Simulation summary

formula & symmetry & method & average distance from the Te site to its 2 nearest neighbors [Å] \\
\hline
CrRbTe$_{2}$ & C2/c, #15 & r²SCAN & 2.609 \\
Te & C2/c, #15 & r2SCAN+D3(BJ) & 2.766 \\